Computed values

| crystal | case | method | remark | result |
|---|---|---|---|---|
| amorphous SiO2 with 4.1×10¹⁴ OH/cm² | reaction O-H* + Ru(EtCp)2 → O-Ru(EtCp)* + EtCpH (Ru(EtCp)2 = bis(ethylcyclopentadienyl)ruthenium) at a full inhibitor layer of trimethoxy(phenyl)silane (bound by SiPh(OMe)3 + H* → SiC8H11O2* + CH4O; 2.1 per nm²), less one molecule per cell,, 1.45 nm² slab cell, gas phase at 10 Pa | transition-state theory on optB88-vdW//r2SCAN+rVV10 | not checked against measurements; one patch of a glass that a learned potential made; the product can fall back, so it assumes a further step that takes 1 s; the reference layer relaxed to a lower form; the slab has a lower form; with estimated vibrations | log10 of the net rate per site in s⁻¹ at 250 °C, ignoring competing reactions -12.7; log10 of the net rate per site in s⁻¹ at 350 °C, ignoring competing reactions -10.1 |
| pristine Rh(111) | MoCl5 adsorbed on a full inhibitor layer of butanethiol (bound by BuSH → C4H9S* + ½ H2; 7.0 per nm²), A = 0.99 nm² per cell | r2SCAN+rVV10 | r2SCAN+rVV10's magnetism here may be an artefact; the adsorbed precursor is ionized, so this holds only at about one per cell | shortest distance from the molecule's Mo to an inhibitor's H 3.17 Å; height of the precursor Mo atom above the topmost heavy atom of the undisturbed layer 3.6 Å; net Bader charge of the adsorbed molecule -0.46 e |
| amorphous HfO2 with 6.7 OH per nm² | reaction O-H* + Mo(NtBu)2(NMe2)2 → O-Mo(NtBu)2(NMe2)* + HNMe2 (Mo(NtBu)2(NMe2)2 = bis(tert-butylimido)bis(dimethylamido)molybdenum), 2.39 nm² cell | r2SCAN+rVV10 | one patch of a glass that a learned potential made | Bader atomic charge of the O atom taking part in the reaction, at the transition state -1.33 e; Bader atomic charge of the H atom taking part in the reaction, at the transition state 0.59 e; Bader atomic charge of the Mo atom taking part in the reaction, at the transition state 2.29 e; Bader atomic charge of the N atom taking part in the reaction, at the transition state -1.18 e |
| TiN(111) capped with a complete F layer in place of the next N layer | reaction F* + MoO2Cl2 → MoO2FCl2* (bound by one of its O in the place of that F), A = 0.93 nm² per cell | optB88-vdW//r2SCAN+rVV10 | r2SCAN+rVV10 missed its lab check on barriers; a higher saddle may lie on the way; the saddle may be that of another motion | transition-state energy relative to the separated reactants -0.28 eV |
| pristine Cu(111) | reaction [C6H6N]* + Hf(MeCp)2Me2 → Me* + [C6H6N]Hf(MeCp)2Me (Hf(MeCp)2Me2 = dimethylbis(methylcyclopentadienyl)hafnium) at a full inhibitor layer of aniline (bound by aniline → C6H6N* + ½ H2; 5.4 per nm²), less one molecule per cell,, A = 1.48 nm² per cell | optB88-vdW//r2SCAN+rVV10 | not checked against measurements; a higher saddle may lie on the way; a lower path may exist; a surface atom is drawn up, over an unknown barrier; an inhibitor lifts off the surface, over an unknown barrier; an unconfirmed saddle | transition-state energy relative to the separated reactants 1.24 eV; activation barrier relative to the adsorbed state 2.12 eV |
| amorphous MoO3 surface bearing 4.1 OH groups per square nanometer, a model of the native oxide on Mo metal | reaction O-H* + HfCl4 → O-HfCl3* + HCl at a full inhibitor layer of pyridine (bound by pyridine → C5H4N* + H*; 2.0 per nm²), less one molecule per cell,, A = 1.46 nm² per cell | rev-vdW-DF2//r2SCAN+rVV10 | not checked against measurements; a structure isn't fully relaxed; one patch of a glass that a learned potential made | reaction energy with the products still adsorbed, referenced to the separated reactants -1.34 eV |
| pristine Ru(0001) | reaction Hf(NMe2)4 → C8H23HfN4* + H* (by C-H scission; Hf(NMe2)4 = tetrakis(dimethylamido)hafnium) at a full inhibitor layer of phenol (bound by phenol → C6H5O* + ½ H2; 2.5 per nm²), less one molecule per cell,, A = 1.57 nm² per cell | r2SCAN+rVV10 | an unconfirmed saddle | reacting C-H distance at the transition state 1.63 Å; reacting H-Ru distance at the transition state 1.73 Å; reacting C-Ru distance at the transition state 2.47 Å |
| amorphous Al2O3 with 7.2×10¹⁴ OH/cm² | reaction O-H* + MoO2(acac)2 → O-MoO2(acac)* + Hacac (MoO2(acac)2 = bis(acetylacetonato)dioxomolybdenum) at a full inhibitor layer of acetylacetone (enol) (bound by Hacac + OH* → C5H7O2* + H2O; 3.6 per nm²), less one molecule per cell,, 1.11 nm² slab cell, gas phase at 10 Pa | transition-state theory on ωB97M-V//r2SCAN+rVV10 | not checked against measurements; from a constrained structure, not a true saddle; one patch of a glass that a learned potential made; the inhibitors move aside, over an unknown barrier; the slab has a lower form; the top may be a constrained point on the way into the layer; with estimated vibrations | common logarithm of the rate coefficient for the reverse process (per second) at 250 °C 7.7; base-10 logarithm of the reactive sticking coefficient, 250 °C -8.1 |
| Ge(100)-p(2×2) (bare surface, buckled dimers) | reaction Si3H8 → Si2H5* + SiH3*, 1.28 nm² slab cell, gas phase at 10 Pa | transition-state theory on optB88-vdW//r2SCAN+rVV10 | r2SCAN+rVV10 missed its lab check on sticking probabilities; a lower path may exist; with estimated vibrations | decadic logarithm of the rate coefficient in s⁻¹ for reaction out of the adsorbed state at 250 °C 4.4 |
| pristine W(110) | (tert-butyl)(dimethylamino)dimethylsilane adsorbed, A = 1.13 nm² per cell | r2SCAN+rVV10 | - | supercell dipole moment change due to adsorption, positive when the positive end points to the vacuum 0.98 e Å; Φ(with adsorbate) − Φ(without adsorbate) -1.56 eV; zero-point energy correction to the adsorption energy 0.00 eV; adsorption entropy from harmonic vibrational frequencies at 250 °C and 1 bar -229 J/(mol K) |
| amorphous TiO2 with 4.1×10¹⁴ OH/cm² | reaction O-H* + Ru(dmpd)2 → O-Ru(dmpd)* + Hdmpd (Ru(dmpd)2 = bis(2,4-dimethylpentadienyl)ruthenium), A = 1.46 nm² per cell | r2SCAN+rVV10 | not checked against measurements; one patch of a glass that a learned potential made | reaction energy from the separated reactants to the separated products, with the surface annealed 0.27 eV |